We ran HSE06 on an H interstitial defect near the Al2O3–GaN(0001) interface (Ga-face (0001) GaN/amorphous Al2O3 interface 1, 3.7 Å on the a-Al2O3 side, bonded to 1 O in charge state +1, to 2 Al in charge state -1) (remark: one site in one model; one charge is only metastable; its depth differs with its charge; this method missed its lab check) and found that its thermodynamic charge-state transition energy (+1/0) from the valence band top of GaN is 4.59 eV, its E_CBM(GaN) − ε(+1/0) is -1.38 eV, its defect level (+1/0) above E_V of a-Al2O3 is 5.40 eV and its thermodynamic transition level (+1/0), energy below the conduction band minimum of amorphous Al2O3 is 0.03 eV. When an N vacancy with added F near the interface of SiO2 on the polar faces of GaN (1.3 Å into the GaN from interface 1, the Ga face, (0001), of GaN against SiO2) is calculated with TASK (remark: one site in one model; a metastable level in HSE06; its depth differs with its charge; the same calculation in HSE06 missed its lab check), the thermodynamic charge-state transition energy (+2/+1) from the valence band top of GaN is 1.42 eV and the thermodynamic charge-state transition energy (+1/0) from the valence band top of GaN is 2.02 eV. We ran r2SCAN on an H interstitial near the interface of pseudomorphic Al0.25Ga0.75N with GaN(0001) (5.0 Å into the Al0.25Ga0.75N from interface 1, the Ga face, (0001), of GaN against Al0.25Ga0.75N, bonded to 1 N at charge +1, bonded to 1 Al + 2 Ga at charge -1) (remark: one site in one model; the same calculation in HSE06 missed its lab check) and found that its thermodynamic charge-state transition energy (+1/-1) from the valence band top of GaN is 2.15 eV.